When a neutral vacancy on the O sublattice (VO) (site 1 of 9) in MgC5P2H16O9Cl2 in P-1, #2 (periodic cell with 70 atoms) is calculated with DFT-LDA, the calculated largest eigenvalue gap in the neighborhood of the Fermi level is 4.506 eV and the calculated HOMO-LUMO energy gap ΔE_HL is 4.506 eV.